Q: What does scalar-relativistic Hartree-Fock give for a two-atom system of uncharged Na and Sr in free space (lowest-lying state found, measured from the free-atom dissociation limit) (remark: not checked against measurements)?
A: The interaction energy (0.2 Å apart) is 8008.5 eV, the interaction energy (0.25 Å apart) is 5023.6 eV, the interaction energy (0.3 Å apart) is 3287.6 eV, the interaction energy (0.35 Å apart) is 2242.2 eV, the interaction energy (0.4 Å apart) is 1593.0 eV and the interaction energy (0.45 Å apart) is 1173.8 eV.